At the r2SCAN+D3(BJ) level, monoclinic Cd2Zn2Se3Te (C2, No. 5) (remark: doubtful: it includes the strain energy of another functional's geometry) shows a ΔH_f of -0.70 eV atom⁻¹.